DFT results

* HfO2 in Pca21, Mg on Hf's site next to interstitial H, charge 0, spin 1/2, about C1 symmetry, nucleus: Hf with 7 O at 2.02 to 2.27 Å, 2.27 Å from the atom with the most spin: HSE06 hybrid DFT (remark: this charge is never the stable one; the electron may be partly the host's own) net spin on the atom (in its Voronoi cell) -0.011 electrons, net p spin on the atom (in its PAW sphere) -0.001 electrons, net d spin on the atom (in its PAW sphere) -0.010 electrons
* AlN(101̄0) with 1 ML of NH₂ on Al and 1 ML of H on N (1 ML = one per top-layer atom of that element), F atom (in F5W; bonded to W; accepting an H bond from N) of reacted WF6 (split into F5H2NW (with NH2 from the slab, on N) and F (on Al)), θ = 1.08 nm⁻²: r²SCAN on r²SCAN+rVV10 geometries (remark: other products may be lower) Bader charge of F (ground state) -0.65 e, Bader charge of F (with the core hole, counting its charge) 0.01 e, adsorbate's gain of Bader electrons with the core hole (which overstates the charge transfer) 0.28
* zinc-blende aluminum arsenide, manganese-for-aluminum substitution (Mn_{Al}), most stable configuration of each charge state: r2SCAN meta-GGA (remark: not checked against measurements) relaxation volume (charge 0) 1.9 Å³, slope of the formation energy with tensile biaxial strain in the (001) plane (charge 0) -10 meV/%, slope of the formation energy with tensile strain under uniaxial stress along [110] (charge 0, minimum over orientations) -5 meV/%, slope of the formation energy with tensile strain under uniaxial stress along [110] (charge 0, maximum over orientations) -5 meV/%
* amorphous In-Ga-Zn oxide (In:Ga:Zn = 1:1:2), Zn atom (bonded to 5 O and 1 H; to 4 O without the defect; 1.91 Å from the defect) at interstitial H (charge -1; as H on metal; nearest metals Zn at 1.6 Å, Zn at 1.9 Å, Ga at 2.5 Å, Zn at 2.6 Å and Ga at 3.0 Å): r2SCAN meta-GGA (remark: such values missed their lab check; a learned potential made the glass; usually not the lowest form at this charge; the sign means little, as η is near 1) quadrupole coupling C_Q of ⁶⁷Zn 10.2 MHz, field-gradient asymmetry η 0.91
* H-covered GaAs(110) at a coverage of 5.9 H atoms/nm², starting from the clean surface, removal of one surface atom as GaH(g), 1.35 nm^2 surface supercell: r²SCAN+rVV10 (remark: not checked against measurements; an upper bound) removal energy (at the easiest site found, with any ligands taken from the surface) 3.86 eV
* Pt(CH₃)(CO)* → Pt(CO)* + CH₃* on Pt(111): rev-vdW-DF2 (remark: this method missed its lab check) activation barrier from the adsorbed reactant 0.45 eV
* CoSi₂ (cobalt disilicide) in Fm3̄m, random substitution of cobalt by nickel, Co-site fraction 17%, overall site fraction 5.8/100, no phonons, direction-averaged: r²SCAN + Kubo-Greenwood on PBEsol geometries (remark: the extrapolation to zero broadening is over 20% unsure) residual resistivity 3.4 μΩ cm, residual resistivity per defect concentration 0.59 μΩ cm per % of sites
* β-gallia in C2/m, complex of a lithium-for-gallium substitution and a tin-for-gallium substitution (Li_{Ga}–Sn_{Ga}), charge +1, spin 1, on the Ga site with 4 O at a mean 1.84 Å and the Ga site with 6 O at a mean 2.00 Å, about Cs symmetry, nucleus: Ga with 6 O at 1.93 to 2.07 Å, 2.01 Å from the atom with the most spin, mean of 2 alike: DD-PBE0 on HSE06 geometries quadrupole coupling eQVzz/h of ⁶⁹Ga 11.0 MHz, net spin on the atom (in its Voronoi cell) -0.006 electrons
* short-circuited TiN(111)/wz-AlN(0001)/TiN(111) heterostructure with each electrode terminated by its Ti plane, 8 cation planes thick, rock-salt TiN strained to fit the film, abrupt single-domain model, with 1 N added for each outermost cation at its top interface, polarized away from the top interface: r²SCAN+rVV10 (remark: not checked against measurements; an electrode reconstructed; includes any change in the interface's reconstruction) energy change from the stoichiometric interface (relative to N2 at 0 K, uncorrected) -0.88 eV per N added
* aqueous oxidation of the Si-C bond in Si(OH)₂F-CH₂SiH₃, a cluster model of SiC or SiCO, by the HO₂⁻ anion, with 3 extra water molecules treated explicitly, 1 mol L⁻¹ etchant, oxidation via a multistep mechanism: ωB97M-V/SMD//B3LYP-D4 (remark: this method missed its lab check; probably too high, as this functional overestimates saddles with a long O-O bond) gas-phase electronic part of the Gibbs energy barrier at 25 °C 123.9 kJ/mol, continuum solvation part of the Gibbs energy barrier at 25 °C 3.2 kJ/mol, zero-point part of the Gibbs energy barrier at 25 °C -4.9 kJ/mol, thermal enthalpy part of the Gibbs energy barrier at 25 °C -2.0 kJ/mol, entropic (-TΔS) part of the Gibbs energy barrier at 25 °C 7.5 kJ/mol
* bare Ti(0001), ordered monolayer of the thiol C12H26S (R-SH → RS* + ½ H2, R = dodecyl): r²SCAN+rVV10 on rev-vdW-DF2 geometries (remark: not checked against measurements; r2SCAN+rVV10's magnetism here may be an artefact; a small difference, which magnifies errors; at one density or more, without spin, though the layer may be magnetic) reaction energy per added molecule (on going from 3.85 to 4.49 per nm², negative if favourable) -3.2 eV, reaction energy per added molecule (on going from 4.49 to 5.39 per nm², negative if favourable) -4.2 eV
* diffusive transport of tin in the bulk of iridium: r2SCAN meta-GGA (remark: this method missed its lab check) energy of the substitutional Sn above the most stable state of Sn there 0.00 eV, energy of the pair of substitutional Sn and a vacancy on Ir sites above the most stable state of Sn there 1.21 eV
* Al(acac)(CH₃)* = Al(CH₃)* + acac* over Ru(101̄1), acac: acetylacetonate: harmonic transition-state theory on optB88-vdW//rev-vdW-DF2 (remark: the same calculation in rev-vdW-DF2 missed its lab check on barriers; the barrier may be too low, as DFT didn't follow the whole path) log10 of the forward rate constant in s⁻¹ (200 °C) 1.4, log10 of the forward rate constant in s⁻¹ (300 °C) 3.6, log10 of the forward rate constant in s⁻¹ (400 °C) 5.1, log10 of the backward rate constant in s⁻¹ (300 °C, per site at unit coverages) 7.0
* zinc-blende gallium(III) phosphide, complex of a silicon-for-gallium substitution and a silicon-for-gallium substitution (Si_{Ga}–Si_{Ga}), +1 charge state, S = 1/2, near-C2v symmetry: HSE06 hybrid DFT net spin on all the Ga atoms 0.23 electrons, net spin on all the P atoms 0.43 electrons, net spin on all the Si atoms 0.34 electrons
* H atom in an interstitial position near the boundary between orthorhombic Hf₀.₅Zr₀.₅O₂(100) and amorphous Al₂O₃, on the a-Al₂O₃ side, 5.4 Å from interface 2, bonds: 1 O at charge +1, 2 Al at charge -1: HSE06 hybrid DFT (remark: one site in one model; its depth differs with its charge; this method missed its lab check) effective correlation energy U (charge 0) -3.34 eV
* Mo(110), with half a layer of O in threefold hollows (2×1), band of the rock of CH3 bonded to N (the highest in wavenumber of 4 such; one mode per cell) at the reacting site after the step SiMe3(NMe2) → SiMe3* + NMe2*, 1.1 nm² cell: r²SCAN+rVV10 (remark: the product may have lower forms) share of the named motion in the band 74 %